Task: estimate the BLYP+D3(BJ) result for Al1 In3 P3 Sb1 [No. 39].
Answer: formation energy -0.28 eV/atom